Computed values

formula	space group	functional	result	experimental value
ScTi4C5	I4/m	r2SCAN meta-GGA	mass density 4.65 g/cm^3; ΔE vs. competing phases 72 meV atom⁻¹; cohesion energy 6.92 eV atom⁻¹; density of states at the Fermi level 0.24 per eV per atom	-
CrB-type VB	-	r2SCAN meta-GGA	mass density 5.72 g/cm^3; ΔE vs. competing phases -56 meV atom⁻¹; cohesion energy 6.35 eV atom⁻¹; density of states at the Fermi level 0.28 per eV per atom	density = 5.6 g/cm³ (specific gravity)
Sn3SiO5	Cc	r2SCAN meta-GGA	mass density 5.06 g/cm^3; ΔE vs. competing phases 108 meV atom⁻¹; cohesion energy 5.02 eV atom⁻¹	-
strontium aluminum arsenide SrAl2As2	P21/c	r2SCAN meta-GGA	mass density 3.96 g/cm^3; ΔE vs. competing phases 49 meV atom⁻¹	-